Computed values

formula  system  functional  remark  RA_doped − RA_clean [fΩ m²]  resistance–area product (RA) [fΩ m²]  ⟨R⟩, average electron reflection probability [%]  area-normalised Landauer conductance, G/A [×10¹⁵ S/m²]
Sc at the Σ13 (431)[-111] symmetric tilt grain boundary in bcc Mo  substituting for Mo, 0.99 solute atoms per nm²  PBEsol + Landauer transport  the same calculation in r2SCAN missed its lab check on pure metals' clean boundaries; may not be converged  0.023  0.794  49.4  0.6216
Ti-doped Σ9 (114)[1-10] symmetric tilt grain boundary in fcc Ir  replacing Ir, 3.19 solute atoms per nm²  r2SCAN + Landauer transport  this method missed its lab check on pure metals' clean boundaries; a lower structure may exist; may not be converged  0.19  0.740  60.3  0.8147
Σ3 (111)[1-10] symmetric tilt grain boundary of CsCl-structured RuAl with substitutional Sn on Al sites  solute concentration per unit boundary area: 1.62 nm⁻²  r2SCAN + Landauer transport  this method missed its lab check on pure metals' clean boundaries; may not be converged  -0.19  1.31  64.6  0.4915
Zn at the symmetric Σ9 (114)[1-10] tilt GB in W (bcc)  replacing W, 2.35 solute atoms per nm²  r2SCAN + Landauer transport  this method missed its lab check on pure metals' clean boundaries; may not be converged  -0.020  1.30  53.1  0.4074
Zn on Ti sites of the (131) twin boundary in the C54 polymorph of TiSi2  2.74 solute atoms nm⁻², cell setting with a shortest and c longest  LAK + Landauer transport  the same calculation in r2SCAN missed its lab check on pure metals' clean boundaries; may not be converged  0.39  2.30  59.1  0.2570
Si-doped Σ9 (114)[1-10] symmetric tilt grain boundary in fcc Rh  replacing Rh, 3.26 solute atoms per nm²  PBEsol + Landauer transport  the same calculation in r2SCAN missed its lab check on pure metals' clean boundaries; may not be converged  0.049  0.468  52.4  1.121
Zn substituting for Al at the Σ5 (310)[001] symmetric tilt grain boundary in L12 Al3Sc  1.89 solute atoms per nm²  PBEsol + Landauer transport  the same calculation in r2SCAN missed its lab check on pure metals' clean boundaries; may not be converged  0.060  1.82  51.3  0.2828
Ru substituting for Al at the (112)[1-10] symmetric tilt grain boundary in θ-CuAl2  1.21 solute atoms per nm²  r2SCAN + Landauer transport  this method missed its lab check on pure metals' clean boundaries; may include another fault beside the boundary; a lower structure may exist; a lower, rearranged form isn't counted; may not be converged  0.197  0.785  43.8  0.5585
Mo impurity at the hcp Ru (11-21)[1-100] symmetric tilt GB  replacing Ru, 2.39 solute atoms per nm²  LAK + Landauer transport  the same calculation in r2SCAN missed its lab check on pure metals' clean boundaries; may not be converged  0.048  0.446  41.2  0.9235
C at the Σ19 symmetric tilt GB in fcc Cu with boundary plane (331) and tilt axis [1-10]  interstitial segregant, 0.9 atoms/nm² of boundary  r2SCAN + Landauer transport  this method missed its lab check on pure metals' clean boundaries; may not be converged  0.048  0.303  25.9  0.8563
Mn occupying Al sites at a symmetric tilt boundary in CsCl-type NiAl (Σ = 5, boundary plane (210), tilt axis [001])  solute concentration per unit boundary area: 1.36 nm⁻²  LDA + Landauer transport  the same calculation in r2SCAN missed its lab check on pure metals' clean boundaries; what a magnetic solute adds depends strongly on the functional; may not be converged  0.053  0.826  45.8  0.5549
substitutional W on the Co sublattice at the Σ5 (310)[001] symmetric tilt boundary in fluorite CoSi2  solute concentration per unit boundary area: 1.12 nm⁻²  r2SCAN + Landauer transport  this method missed its lab check on pure metals' clean boundaries; a lower structure may exist; a lower, rearranged form isn't counted; may not be converged  0.35  2.71  68.3  0.2523